monoclinic ordered CaTiSn0.5Si0.5O5 in C2 was studied in optB88-vdW, where its calculated band gap Eg equals 2.74 eV. Within HSEsol, monoclinic Ba2V3O9 in P2_1 (+2.25% [001] uniaxial strain, lateral dimensions fixed) is found to have a calculated band gap Eg of 2.68 eV. Within GGA-PBEsol, rhombohedral AlB6N4P3 in R3m is found to have a calculated band gap Eg of 0.00 eV. tetragonal VTaNb in I4mm was studied in HSE, where its calculated band gap Eg equals 0.00 eV. Within HISS+SOC, tetragonal potassium azide in I4/mcm is found to have a calculated band gap Eg of 6.07 eV. Within mBEEF, MgPt2Ni in Cmmm (+2.25% shear strain between [010] and [100]) is found to have a calculated band gap Eg of 0.00 eV. Within LDA, tetragonal Ir5Cd in P4/mmm is found to have a calculated band gap Eg of 0.00 eV. Within HSE06+D3(BJ), monoclinic Bi7SbSe12 in Pm is found to have a calculated band gap Eg of 1.35 eV. Within r²SCAN, YAgSSe in R-3m is found to have a calculated band gap Eg of 1.95 eV. Within GGA-PBEsol, TiW2Ir in P42/mmc (on the lattice of TiV2Ir) is found to have a calculated band gap Eg of 0.00 eV. tetragonal Ti4ZrN4 in I4/m (in the Hf4ZrN4 lattice) was studied in HSE, where its calculated band gap Eg equals 0.00 eV. tetragonal Cs2CuAgPo2 in P-4m2 was studied in WC, where its calculated band gap Eg equals 0.29 eV. rhombohedral Ga4AlBN6 in R3 (uniaxial strain ε = -2% along [0001]) was studied in HSE, where its calculated band gap Eg equals 4.20 eV. Within HSE, chalcopyrite CGSe (under 2 GPa) is found to have a calculated band gap Eg of 1.47 eV. As measured, CuGaSe2 (chalcopyrite, I-42d) at ambient pressure has a band gap of 1.63 eV (298 K). orthorhombic Cs2SI3ClBr2 in Fmm2 was studied in LDA, where its calculated band gap Eg equals 0.64 eV. rhombohedral RbBrF6 (rubidium hexafluoridobromate(V)) in R-3m was studied in DD-RSH-CAM, where its calculated band gap Eg equals 8.08 eV. Within GGA-PBEsol, cubic Ba3GeO5 in P-43m is found to have a calculated band gap Eg of 2.40 eV. Within HSE, MnP-type platinum monogermanide in Pnma is found to have a calculated band gap Eg of 0.00 eV. In experiments on PtGe (Pnma), the band gap is 0 eV (B31, a metal, no gap). tetragonal ZrTa2PdZn2 in I4mm was studied in HSE, where its calculated band gap Eg equals 0.00 eV. trigonal ordered SnCd2Se0.5Te2.5 in P3m1 was studied in HSE, where its calculated band gap Eg equals 0.00 eV. Within HISS, trigonal BaGe2 (barium digermanide) in P-3m1 is found to have a calculated band gap Eg of 0.00 eV. When BaGe2 (orthorhombic, Pnma) is measured, the band gap is 1.0 eV. Within OFR2, tetragonal V2Ru3In in P4/mmm is found to have a calculated band gap Eg of 0.00 eV. Within WC, tetragonal TiRu2Sb in P4/mmm is found to have a calculated band gap Eg of 0.00 eV. Within HSE, monoclinic Cu4ZnAl in C2/m (biaxially strained by -1.5% in the (100) plane) is found to have a calculated band gap Eg of 0.00 eV.